DFT results

[DD-PBE0 on HSE06 geometries] wurtzite GaN (P63mc), Ga-on-N antisite defect (Ga_N), charge +3, spin 1/2, about Cs symmetry, nucleus: Ga with 2 N at 2.13 Å and 3 Ga at 2.38 to 2.39 Å, part of the defect and with the most spin (remark: this charge is never the stable one; the sign means little, as η is near 1): quadrupole coupling eQVzz/h of ⁶⁹Ga = 31.8 MHz